DFT results

r²SCAN+rVV10 run on B2H6 adsorbed on β-Si3N4(0001) with 6.0 OH and 6.0 NH per nm², coverage 0.67 per nm², intact (remark: the surface is metastable, as it has a lower form) finished: shortest nonbonded B···O distance between adsorbate B and surface O = 2.95 Å, largest-magnitude change in B-H bond length on adsorption (signed) = 0.005 Å